Simulation summary

We ran r2SCAN+rVV10 on Rb2Zn2SbAs (P-6m2) and found that its imaginary part of the interband dielectric function at 0.5 eV is 0.13, its imaginary part of the interband dielectric function at 0.75 eV is 0.99, its imaginary part of the interband dielectric function at 1 eV is 3.1, its imaginary part of the interband dielectric function at 1.25 eV is 2.3, its imaginary part of the interband dielectric function at 1.5 eV is 2.4 and its imaginary part of the interband dielectric function at 2 eV is 5.0.
When HfTaIr₆ (P4/mmm) is calculated with DFT (r2SCAN), the imaginary part of the interband dielectric function at 3 eV is 29 and the imaginary part of the interband dielectric function at 5 eV is 14.